[DFT-r2SCAN] Al2LaBaGe2 in P-3m1, neutral Al vacancy, 54-atom cell, chemical potentials of the pure elements: defect formation enthalpy ΔH_f = 0.60 eV
[DFT-HSE06] Al3PtTa2 in P63/mmc: calculated band gap = 0.00 eV
[DFT-PBEsol] Ga2AlAsSe3 in Cm, (010) surface, 3.9 Å film: ionization potential (IP) = 5.97 eV
[HSE12] VW3S4Se4 in P3m1, neutral S vacancy (site 2 of 4), simulation box of 36 atoms: total spin magnetic moment of the cell = 1 μ_B, maximum atom-resolved spin moment = 0.298 μ_B
[DFT-PBEsol] Ca6MoWO12 in R-3: E_mix (ref. Ca3MoO6 and Ca3WO6, both R-3) = 1.181 meV/atom
[DFT-HSE06] HfS2, Ti substituting for Hf in a sheet, 11.1% Ti: EA = 5.06 eV
[HISS] MoCu4 in I4/mmm, (110) surface, 7.2 Å film: workfunction = 4.22 eV
[DFT-PBEsol] ordered In0.2Al0.8As0.6Sb0.4(010) in Imm2, film thickness 8.4 Å: E_surf = 0.65 J/m2